Simulation summary

[r2SCAN+SOC] Ir₇Zr (Fm3̄m): density of states within about 0.4 eV of the Fermi level = 0.708 states/eV per atom
[DFT-LDA] MAX-phase GaNTi₂, Pb(Ti) center, 1 in 16: density of states within about 0.4 eV of the Fermi level = 0.459 states/eV per atom
[r2SCAN+D4] tetraberyllium boride (P4/nmm): density of states within about 0.4 eV of the Fermi level = 0.084 states/eV per atom
[HSE06 hybrid DFT] CaScCu2Ge2 (P-3m1), neutral Cu-on-Sc antisite, 24-atom cell: density of states within about 0.4 eV of the Fermi level = 0.302 states/eV per atom
[r2SCAN+D3(BJ)+SOC] güggenite (Cu₂MgO₃), Bi(Cu) center, 25% Bi: density of states within about 0.4 eV of the Fermi level = 0.347 states/eV per atom
[HISS] AuGa₆Ru₅ (Immm), neutral V(Ru) center (site 1 of 3), 24-atom cell: density of states within about 0.4 eV of the Fermi level = 0.256 states/eV per atom
[HSE06 hybrid DFT] MgScCu2Ga2 (P-3m1), Au substituting for Cu, 1 in 12: density of states within about 0.4 eV of the Fermi level = 0.335 states/eV per atom
[r2SCAN meta-GGA] AuBa₃Cu₂Mg₃ (P6̄): density of states within about 0.4 eV of the Fermi level = 0.669 states/eV per atom, energy of mixing from BaMgAu and BaMgCu in the P-62m structure = -0.623 meV/atom